LAK with a full core hole on r²SCAN geometries gives an O atom (of a hydroxyl; neighbours Ga at 1.91 Å (which has 4 O), In at 2.08 Å (5 O); H at 0.989 Å; 0.99 Å from the defect) at interstitial H (charge +1; as a hydroxyl; nearest metals Ga at 2.4 Å, Ga at 2.5 Å, In at 2.7 Å, Ga at 2.8 Å and In at 3.5 Å) in a-InGaZnO4 at a low density of 5.53 g/cm³ (broadening width 1 eV, energies corrected to reproduce the experimental peak in ZnO) (remark: not checked against measurements; a learned potential made the glass) an O K-edge XAS peak cross-section (1st of 2 peaks) of 1.02 Mb and an absolute height of the 2nd of 2 peaks in the oxygen K-edge absorption spectrum of 1.41 Mb.
r²SCAN with a full core hole predicts that an O atom (neighbours Zn at 1.94 Å (which has 3 O), Ga at 1.95 Å (4 O), Zn at 2.02 Å (4 O), Zn at 2.14 Å (5 O); 3.47 Å from the defect) at an O vacancy (charge +2; the missing O was bonded to 1 Ga and 3 Zn; nearest metals Zn at 2.3 Å, Zn at 2.4 Å, Zn at 2.7 Å, Ga at 3.0 Å and Ga at 3.5 Å) in non-crystalline Ga-Zn oxide of metal composition Ga:Zn = 1:2 (broadening width 1 eV, energies corrected to reproduce the experimental peak in ZnO) (remark: not checked against measurements; a learned potential made the glass) has an O K-edge XAS peak cross-section (1st of 4 peaks) of 1.08 Mb, an absolute height of the 2nd of 4 peaks in the oxygen K-edge absorption spectrum of 1.07 Mb, an O K-edge XANES intensity at the top of peak 3 of 4 (as a cross section) of 0.87 Mb and a peak absorption cross section σ_peak at the oxygen K edge (4th peak out of 4) of 0.45 Mb.
LAK with a full core hole on r²SCAN geometries predicts that an O atom (of a hydroxyl; neighbours Ga at 1.96 Å (which has 5 O), Ga at 2.28 Å (5 O), In at 2.28 Å (6 O); H at 0.990 Å; 0.99 Å from the defect) at interstitial H (charge +1; as a hydroxyl; nearest metals Ga at 2.4 Å, In at 2.6 Å, Ga at 2.7 Å, In at 2.7 Å and Ga at 2.8 Å) in non-crystalline In-Ga oxide of metal composition In:Ga = 2:1 (broadening width 1 eV, energies corrected to reproduce the experimental peak in ZnO) (remark: not checked against measurements; a learned potential made the glass) has an O K-edge XAS peak cross-section (1st of 2 peaks) of 1.22 Mb and an absolute height of the 2nd of 2 peaks in the oxygen K-edge absorption spectrum of 1.38 Mb.
r²SCAN with half a core hole predicts that an O atom (neighbours In at 2.08 Å (which has 5 O), In at 2.23 Å (6 O), In at 2.24 Å (5 O), In at 2.28 Å (6 O)) in non-crystalline In-Zn oxide of metal composition In:Zn = 2:1 (pristine structure from quench run 3, 1 eV line broadening, absolute energy scale set by the measured peak of ZnO) (remark: not checked against measurements; a learned potential made the glass) has an O K-edge XAS peak cross-section (1st of 4 peaks) of 1.38 Mb, an absolute height of the 2nd of 4 peaks in the oxygen K-edge absorption spectrum of 0.56 Mb, an O K-edge XANES intensity at the top of peak 3 of 4 (as a cross section) of 0.96 Mb and a peak absorption cross section σ_peak at the oxygen K edge (4th peak out of 4) of 0.51 Mb.